DFT results

Crystal	Case	Method	Remark	Result
TiN(111), with a full layer of O in the places of the next N, and H on one O in three, carrying the product of O-H* + Ru(EtCp)2 → O-Ru(EtCp)* + EtCpH	reaction Ru(EtCp)* + H2 → RuH* + EtCpH, 0.93 nm² cell	rev-vdW-DF2//r2SCAN+rVV10	not checked against measurements; a lower path may exist; a structure isn't fully relaxed; its electronic state is in doubt; the precursor's own reaction is doubtful	energy of the transition state with respect to the separated reactants 1.11 eV
bare Ru(0001)	reaction Ru(tmm)(CO)3 → Ru(tmm)(CO)2* + CO* (Ru(tmm)(CO)3 = tricarbonyl(trimethylenemethane)ruthenium) at a full inhibitor layer of 1-octanethiol (bound by OctSH → C8H17S* + ½ H2; 5.7 per nm²), less one molecule per cell,, 1.57 nm² cell	r2SCAN+rVV10	not checked against measurements; the inhibitors move aside, over an unknown barrier; the reference layer relaxed to a lower form; the top may be a constrained point on the way into the layer	energy of the transition state with respect to the separated reactants 0.73 eV; inhibitor-induced shift in transition-state energy (inhibited minus uninhibited surface, each at its best site) 4.67 eV
OH-covered m-HfO2(-111) (terminal hydroxyls: 2.3 nm⁻², bridging hydroxyls: 2.3 nm⁻²)	reaction O-H* + HfCl4 → O-HfCl3* + HCl at a full inhibitor layer of butanethiol (bound by BuSH + OH* → C4H9S* + H2O; 3.8 per nm²), less one molecule per cell,, 1.31 nm² of surface per supercell	ωB97M-V//r2SCAN+rVV10	not checked against measurements; from a constrained structure, not a true saddle	energy of the transition state with respect to the separated reactants -1.40 eV; Ea from the adsorbed state 0.82 eV; inhibitor-induced shift in transition-state energy (inhibited minus uninhibited surface, each at its best site) 1.20 eV
pristine W(110)	reaction [C4H9S]* + TaCl5 → Cl* + [C4H9S]TaCl4 at a full inhibitor layer of butanethiol (bound by BuSH → C4H9S* + ½ H2; 6.1 per nm²), less one molecule per cell,, 1.48 nm² of surface per supercell	rev-vdW-DF2//r2SCAN+rVV10	not checked against measurements; other bonds change too; the reference layer relaxed to a lower form; the top may be a constrained point on the way into the layer	energy of the transition state with respect to the separated reactants 0.34 eV